{"compound": "RbCd₂BO₃Br₂", "space_group": "R32", "method": "r2SCAN meta-GGA", "calculated smallest direct gap [eV]": 3.709}
{"compound": "MoCo", "space_group": "Pmma", "method": "WC", "density of states within about 0.2 eV of the Fermi level [states/eV per atom]": 0.911, "mean Fermi velocity [10⁵ m/s]": 3.829}
{"compound": "BeMn₃Te₄", "space_group": "P3m1", "system": "at the lattice parameters of BeCd₃Te₄", "method": "MGGAC", "magnetic moment [μB/atom]": 1.87}
{"compound": "Zr3Pt", "space_group": "Pm-3n", "method": "DFT (PBEsol)", "bulk modulus [GPa]": 144}
{"compound": "ordered HgSe₀.₈Te₀.₂", "space_group": "R3m", "system": "at the lattice parameters of Cd₅Se₄Te", "method": "DFT (PBEsol)", "lowest optical phonon at the zone centre (negative if imaginary) [cm⁻¹]": 14.39}
{"compound": "Hg2Zn4S5Se", "space_group": "R3m", "method": "r²SCAN+D3(BJ)+SOC", "hole mass (harmonic mean over directions) [m_e]": 0.478}
{"compound": "WV3N4", "space_group": "Pmm2", "method": "DFT (PBEsol)", "bulk modulus [GPa]": 371}
{"compound": "Y2NiPtC", "space_group": "P4/mmm", "method": "HSE06 hybrid DFT", "elastic constant C33 [GPa]": 310.6, "elastic constant C44 [GPa]": 36.79, "Poisson's ratio (Hill average)": 0.298, "longitudinal speed of sound in a polycrystal [km/s]": 4.945, "transverse speed of sound in a polycrystal [km/s]": 2.651, "elastic Debye temperature [K]": 338.8}
{"compound": "CuAgSn₈", "space_group": "C222", "method": "HSE06 hybrid DFT", "density of states within about 0.2 eV of the Fermi level [states/eV per atom]": 0.417}
{"compound": "LuScCu₂O₂Se₂", "space_group": "P4mm", "method": "DFT (PBEsol)", "remark": "doubtful", "hole mass (harmonic mean over directions) [m_e]": 0.475}
{"compound": "RuNi₃Si₈", "space_group": "Pm3̄m", "system": "biaxially strained by +0.8% in the (001) plane", "method": "r2SCAN meta-GGA", "density of states within about 0.4 eV of the Fermi level [states/eV per atom]": 0.215, "mean in-plane stress, positive in tension [GPa]": 1.103}
{"compound": "Mo₂RuIr₅Al₄", "space_group": "I4/mmm", "system": "+0.8% [100] uniaxial strain", "method": "PET-MAD-S 1.6 (machine-learned potential)", "remark": "without LO-TO splitting", "highest zone-center phonon [cm-1]": 390}
{"compound": "3R-MoSSe", "space_group": "R3m", "system": "biaxially strained by -0.75% in the (0001) plane", "method": "rev-vdW-DF2", "volume [Å³/atom]": 18.9}
{"compound": "SrPtZn₂", "space_group": "R3m", "method": "PET-OMat-S (machine-learned potential)", "remark": "without LO-TO splitting", "highest zone-center phonon [cm-1]": 195}
{"compound": "CsRbLi₂BrCl₃", "space_group": "Cm", "method": "DFT (PBEsol)", "static dielectric constant": 7.1}
{"compound": "Rb₂NaCe₃S₆", "space_group": "C2/m", "method": "SOGGA11", "highest zone-centre vibration of the computed cell [cm⁻¹]": 232.4, "largest spin moment on one atom [μB]": 0.947}
{"compound": "AgB", "space_group": "P-3m1", "method": "HSE06 hybrid DFT", "remark": "doubtful: it includes the strain energy of another functional's geometry", "formation energy [eV/atom]": 0.52}
{"compound": "CrAlH₆", "space_group": "R3̄", "method": "DFT-LDA", "largest spin moment on one atom [μB]": 2.086}
{"compound": "Cs2Rb2K3NaS4", "space_group": "Fmm2", "method": "TASK", "electron effective mass [m_e]": 0.42}
{"compound": "CdIn₂HfO₆", "space_group": "R3", "method": "MACE-MPA-0 (machine-learned potential)", "shear modulus (Hill average) [GPa]": 51.25, "Young's modulus (Hill average) [GPa]": 137.6, "elastic constant C11 [GPa]": 247.9, "elastic constant C12 [GPa]": 134.0, "elastic constant C13 [GPa]": 97.11, "elastic constant C33 [GPa]": 185.5}
{"compound": "Fe₃NiB₂", "space_group": "Fmm2", "method": "SevenNet-l3i5 (machine-learned potential)", "volume [Å³/atom]": 9.0}
{"compound": "Lu2C", "space_group": "P-3m1", "method": "r²SCAN-L", "formation energy [eV/atom]": -0.46}
{"compound": "TiRuPdPt", "space_group": "Pmmm", "method": "HSE06 hybrid DFT", "calculated band gap [eV]": 0.00}
{"compound": "CaLaAgS₃", "space_group": "P2₁/m", "method": "r2SCAN meta-GGA", "electron effective mass [m_e]": 0.52}